Compound & Symmetry & System & Theory & Remark & Result \\
\hline
amorphous Si3N4 surface terminated with 4.3 NH2 and 4.3 NH per nm² & - & etch step (*N)2SiF2 + HF(g) → (*N)SiF3 + *NH (HF breaking the Si-N back bond, with a neighbouring group of the surface as the proton's relay; once the site has reacted with 1 HF; the site also has a dative bond to *NH), at the Si that starts bonded to F at 1.64, F at 1.68, N at 1.86, N at 1.96 and N at 1.97 Å, whose 1.86 Å bond breaks, 1.16 nm² cell & RPBE//r2SCAN+rVV10 & r2SCAN+rVV10 missed its lab check on barriers; its edge-sharing tetrahedra may be unusually reactive; one patch of a glass that a learned potential made; one site of one small amorphous model; the surface is metastable, as it has a lower form & activation barrier (from the adsorbed state) 0.97 eV; transition-state energy (relative to the separated reactants) 0.49 eV \\
pair of neutral Cd and Hg atoms in vacuum & - & lowest-lying state found, rV(r)/(Z_1Z_2) in atomic units & scalar-relativistic r2SCAN & not checked against measurements & screening function (2.6 Å apart) 1.29e-05; screening function (2.8 Å apart) 2.03e-06; screening function (3 Å apart) -2.8e-06 \\
amorphous InGaZnO4 & - & O atom (bonded to 1 In, 1 Ga and 2 Zn; 2.74 Å from the defect) at an O vacancy holding two H (charge 0; as two H on metals; the missing O was bonded to 1 Ga and 2 Zn; nearest metals Zn at 1.5 Å, Zn at 2.7 Å, Zn at 2.8 Å, Zn at 3.5 Å and Ga at 3.5 Å) & HSE06 on r2SCAN geometries & such values missed their lab check; a learned potential made the glass; the structure isn't a minimum in HSE06; includes a lasting rearrangement of the glass & quadrupole coupling C_Q of ¹⁷O -1.56 MHz \\
hafnon (hafnium silicate) & - & lanthanum incorporated on the hafnium sublattice, charge state -1 & r2SCAN & such values missed their lab check; the frozen core may make Si's shifts 10 to 20% too large & initial-state Si 2p binding-energy shift from the perfect crystal (mean over 2 atoms 3.1 Å from the defect's centre) -0.49 eV; initial-state Si 2p binding-energy shift from the perfect crystal (one atom 3.7 Å from the defect's centre) -0.46 eV \\
SnF3(AsH3)⁺ formation from gas-phase SnF4(AsH3) (e⁻ + SnF4(AsH3) → SnF3(AsH3)⁺ + F + 2e⁻) & - & - & r2SCAN-D4//ωB97X-D3(BJ) & not checked against measurements & thermochemical threshold energy at 0 K 12.41 eV \\
amorphous In-Ga-Zn oxide (In:Ga:Zn = 1:3:2) & - & Ga atom (bonded to 5 O; 3.91 Å from the defect) at an O vacancy holding two H (charge +2; as one H on metal and a hydroxyl; the missing O was bonded to 2 In, 1 Ga and 1 Zn; nearest metals Ga at 1.7 Å, In at 2.2 Å, Zn at 2.6 Å, In at 2.7 Å and Ga at 3.7 Å) & r2SCAN & not checked against measurements; a learned potential made the glass; without the cell's charged background, about 0.2 eV higher per unit of positive charge; with the core hole its sign may differ & initial-state Ga 1s binding-energy shift (relative to its element's mean in the defect-free film) -0.46 eV; initial-state Ga 1s binding-energy shift (relative to the same atom without the defect) 0.07 eV \\
the gas-phase dissociative electron attachment e⁻ + GaMeCl → GaCl⁻ + CH3 & - & - & CCSD(T)//ωB97X-D3(BJ) & not checked against measurements & thermochemical threshold energy at 0 K 0.62 eV \\
O impurity atom in an interstitial site of the asymmetric 33.6° Σ33 (-2 -13 5)/(-3 -3 2) GB in bcc Mo & - & position 66 in the MLIP stability order of 90 sites (most stable = 1), coverage of 0.72 solute atoms per nm² & r2SCAN + Landauer transport & this method missed its lab check on pure metals' clean boundaries & specific resistance added to the clean boundary's 0.075 fΩ m²; specific resistance 0.913 fΩ m²; mean electron reflection probability (incident from the (-2 -13 5) grain) 52.9 %; mean electron reflection probability (incident from the (-3 -3 2) grain) 52.2 %; Landauer conductance per area 0.5757 ×10¹⁵ S/m² \\
BCl3/Rh(211) adsorption system & - & - & detailed balance with unit sticking on RPBE//rev-vdW-DF2 & the same calculation in rev-vdW-DF2 missed its lab check on binding energies & log10 of the desorption rate constant in s⁻¹ (200 °C) 10.1; log10 of the desorption rate constant in s⁻¹ (300 °C) 11.1; log10 of the desorption rate constant in s⁻¹ (400 °C) 11.8 \\
a-GaZnO (Ga:Zn = 1:1) & - & Zn atom (neighbours O at 2.02, 2.02, 2.08, 2.10 and 2.12 Å; nearest metal Ga at 2.90 Å; 4.94 Å from the defect) at an O vacancy (charge +1; the missing O was bonded to 2 Ga and 1 Zn; nearest metals Ga at 1.6 Å, Ga at 1.8 Å, Zn at 2.5 Å, Ga at 3.0 Å and Zn at 3.3 Å) & HSE06 on r2SCAN geometries & not checked against measurements; a learned potential made the glass; the isotropic part lacks core polarization; this form is never the stable one in HSE06 & isotropic ⁶⁷Zn hyperfine coupling 7.6 MHz; principal ⁶⁷Zn hyperfine value (smallest in size) 6.8 MHz; principal ⁶⁷Zn hyperfine value (middle in size) 7.3 MHz; principal ⁶⁷Zn hyperfine value (largest in size) 8.8 MHz \\
gaseous SrI2 & - & - & PBE0-D3(BJ) & - & dipole moment 0.04 D; HOMO energy -7.14 eV; theoretical HOMO-LUMO gap 4.85 eV; zero-point energy 2.0 kJ/mol; standard entropy at 298 K 339 J/(mol K); harmonic wavenumber of the strongest infrared band 214 cm-1 \\
zinc-blende InAs & F-43m & Mg on In's site, charge -1 & r2SCAN & - & displacement of Mg from the lattice site 0.01 Å \\
amorphous SiO2 with 4.1 Si-CH3 per nm² & - & O atom (in a molecule with no bond to the surface; bonded to C; one of 6 alike) of intact adsorbed dicobalt hexacarbonyl tert-butylacetylene, coverage 0.69 per nm² & r2SCAN ΔSCF on r2SCAN+rVV10 geometries & not checked against measurements; one small patch, and a learned potential made the glass & core-level O 1s binding-energy shift (relative to O bonded to C in gaseous CCTBA) -1.05 eV; initial-state part of the O 1s shift (relative to O bonded to C in gaseous CCTBA) -0.44 eV; final-state (screening) part of the O 1s shift (relative to O bonded to C in gaseous CCTBA) -0.61 eV \\
w-aluminum nitride & - & magnesium incorporated on the aluminum sublattice, 1×10²⁰ cm⁻³ of defects in the -1 charge state, neglecting phonon-carrier scattering & HSE06 (partly with r2SCAN force constants) + T-matrix and Boltzmann transport & the same calculation in r2SCAN missed its lab check on dopants that give free carriers; the defect's scattering is probably a little low & mean phonon-defect scattering rate (2 THz) 0.079 ns⁻¹; mean phonon-defect scattering rate (3 THz) 0.41 ns⁻¹; mean phonon-defect scattering rate (4 THz) 1.4 ns⁻¹; mean phonon-defect scattering rate (6 THz) 14 ns⁻¹; mean phonon-defect scattering rate (8 THz) 41 ns⁻¹; mean phonon-defect scattering rate (12 THz) 25 ns⁻¹ \\
monoclinic HfO2 & P21/c & Al on Hf's site next to N on O's site, charge -1, spin 1/2, on the O site with 3 Hf at a mean 2.08 Å, about C1 symmetry, nucleus: O with 4 Hf at 2.12 to 2.27 Å, 3.03 Å from the atom with the most spin & r2SCAN on HSE06 geometries & this charge is never the stable one & quadrupole coupling eQVzz/h of ¹⁷O -0.66 MHz; net spin on the atom (in its Voronoi cell) 0.014 electrons \\
non-crystalline In–Ga–Zn oxide with [In]:[Ga]:[Zn] = 2:1:1 & - & O atom (bonded to 2 In and 1 Zn; 3.73 Å from the defect) at an O vacancy (charge 0; the missing O was bonded to 1 In, 1 Ga and 1 Zn; nearest metals Ga at 1.4 Å, In at 1.8 Å, Zn at 2.0 Å, In at 3.6 Å and In at 3.8 Å) & HSE06 on r2SCAN geometries & such values missed their lab check; a learned potential made the glass & quadrupole coupling C_Q of ¹⁷O 4.91 MHz \\
gaseous cyclohexanone & - & - & ωB97X-D3(BJ) & - & C-O bond length 1.213 Å; shortest C-C bond length 1.520 Å; longest C-C bond length 1.536 Å; shortest C-H bond length 1.099 Å; longest C-H bond length 1.106 Å \\
AlH(iPr-amd) adsorbed on Al/Ni-terminated NiAl(110) & - & iPr-amd: N,N'-diisopropylacetamidinate & r2SCAN+rVV10//rev-vdW-DF2 & the same calculation in rev-vdW-DF2 missed its lab check & formation energy (against Al(s), CH4(g), NH3(g) and H2(g)) 4.68 eV \\
thermal atomic layer deposition of IrSi on the silicon-terminated (011) surface of IrSi (lattice constants b < a < c) from Ir(acac)(CO)2 followed by Si2H6 & - & doses: 10 Pa for 2 s then 100 Pa for 10 s, with 5 s purges, acac: acetylacetonate & a mean-field microkinetic model on r2SCAN+rVV10//rev-vdW-DF2 (worse than guessing on published processes) & this model missed its lab check; growth from the precursor alone may be false; the precursor already loosens a ligand as it lands; the model has no sink for the precursor's carbon, so any that stays limits growth; saturation is unsure, as dense layers rebuild the surface; no growth of IrSi, with solid SiO2 favoured; that may be false, as this functional puts deposition too far uphill & net Ir growth per cycle (200 °C) 0.00 atoms/nm²; net Si growth per cycle (200 °C) 0.00 atoms/nm² \\
bare Ru(0001) & - & band of the antisymmetric deformation of CH3 bonded to O (2 modes per cell) at the reacting site before the step OMe* + H* → MeOH (earlier: MeOH dissociates at a bond to H), 1.0 nm² cell & r2SCAN+rVV10 & not checked against measurements & infrared intensity (per cell, field normal to the surface) 0.3 km/mol \\
short-circuited thin-film capacitor of (001)-oriented P4mm BaTiO3 contacted by the SrO planes of two SrRuO3(001) electrodes & - & 17 cation layers, TiO2-terminated, -1% biaxial strain, cubic perovskite SrRuO3 strained to match the film, abrupt interfaces, single domain & LDA on r2SCAN+rVV10 geometries & the same calculation in HSE06 missed its lab check; sensitive to spin; a band edge is near the Fermi level in r2SCAN+rVV10, so carriers may spill into the film & electron barrier (interface that the polarization points away from) 0.90 eV; electron barrier (interface that the polarization points toward) 0.01 eV; hole barrier (interface that the polarization points away from) 0.88 eV; hole barrier (interface that the polarization points toward) 1.77 eV \\
4H-silicon carbide & P63mc, no. 186 & vacant silicon site paired with hydrogen in an interstitial position, 4H polytype, charge 0, spin 3/2, on the hexagonal site of Si, about C3v symmetry, nucleus: Si with 4 C at 1.84 to 1.89 Å, 1.84 Å from the atom with the most spin, mean of 6 alike & HSE06 & a state with opposed spins is lower; not HSE06's ground state; the isotropic part lacks core polarization & isotropic ²⁹Si hyperfine coupling a 10.9 MHz; axial ²⁹Si hyperfine coupling b (A∥ = a + 2b) 0.18 MHz \\
electron-attachment-induced fragmentation of vapor-phase SiFClI2 into SiClI2⁻ and neutral F & - & - & ωB97M-V//ωB97X-D3(BJ) & not checked against measurements & thermochemical threshold energy at 0 K 3.06 eV \\
gas-phase dissociative ionization e⁻ + NiCl2(OMe2) → NiCl(OMe2) + Cl⁺ + 2 e⁻ & - & - & PBE0-D3(BJ)//ωB97X-D3(BJ) & not checked against measurements; the double hybrid and the other functionals disagree & thermochemical threshold energy at 0 K 16.37 eV \\
Ag_i in amorphous Na2Si2O5 & - & electron chemical potential at midgap & r2SCAN & not checked against measurements; a learned potential made the glass & most stable charge state 1 e \\
adsorbed N(CH3)2 on the Al/Ir-terminated (110) surface of IrAl & - & cell cross-section 1.02 nm^2 & optB88-vdW//rev-vdW-DF2 & not checked against measurements; the surface itself rearranges; a forced packing, past saturation & mean formation energy per adsorbate (6.8 per nm², against CH4(g), NH3(g) and H2(g)) 2.35 eV; mean formation energy per adsorbate (7.8 per nm², against CH4(g), NH3(g) and H2(g)) 2.98 eV \\
O_i near the a-Al2O3/bixbyite In2O3(001) interface & - & distance to interface 2 = 1.9 Å, in a-Al2O3, local coordination 2 Al + 1 In at q = +2, 4 Al at q = -2 & r2SCAN & one site in one model; a metastable level in HSE06; the glass itself may hold the carrier; the defect moves or rebonds away from this site; its depth differs with its charge; the same calculation in HSE06 missed its lab check & transition level above valence band of bixbyite In2O3 (0/-1) 1.55 eV \\
TiN(111), with a full layer of O in the places of the next N, after adsorbing 3.2 F per nm² & - & 0.93 nm^2 surface supercell & rev-vdW-DF2//r2SCAN+rVV10 & a rebuilt layer, which a real surface needn't reach & work function 6.06 eV; change in work function from the unmodified surface 0.25 eV \\
hexagonal boron nitride & - & nickel in an interstitial position & r2SCAN+rVV10 with HSE06 band edges & a lower state may be missing; less sure for a partly filled d or f shell; a charge may not be stable; the host's gap may be too narrow & transition level above valence band (0/-2) 5.22 eV; transition level below conduction band (0/-2) 0.29 eV \\
H at an interstitial site in amorphous In-Ga oxide (In:Ga = 1:1 at. ratio) & - & -1 charge state, Ga–OH–In hydroxyl, d(Ga–O) = 1.94 Å, d(In–O) = 2.15 Å, d(H···O) = 2.25 Å to the next O & r2SCAN & a learned potential made the glass; this method's wavenumbers just missed their lab check & harmonic O-H stretch wavenumber 3660 cm-1; O-H bond length 0.970 Å; Bader charge of H 0.59 e \\
aqueous [Ni(NH3)3(OH)(H2O)2]⁺ & - & octahedral, triplet & B3LYP-D4/C-PCM with 12 explicit outer waters & - & mean bond length from Ni to ammonia 2.118 Å; mean bond length from Ni to hydroxide 2.086 Å; mean bond length from Ni to water 2.193 Å; number of hydrogen bonds donated to the outer waters 8; number of hydrogen bonds accepted from the outer waters 4 \\
amorphous In-Ga-Zn oxide (In:Ga:Zn = 3:1:2) & - & In atom (neighbours O at 2.05, 2.14 and 2.15 Å; H at 1.80 and 2.18 Å; nearest metal Zn at 3.25 Å; 1.8 Å from the defect) at an O vacancy holding two H (charge 0; as two H on metals; the missing O was bonded to 2 In and 1 Ga; nearest metals In at 1.8 Å, Ga at 2.1 Å, In at 2.4 Å, Ga at 3.1 Å and Zn at 3.4 Å) & HSE06 on r2SCAN geometries & such values missed their lab check, which had only other elements; a learned potential made the glass; includes a lasting rearrangement of the glass & quadrupole coupling C_Q of ¹¹⁵In -244 MHz; field-gradient asymmetry η 0.45 \\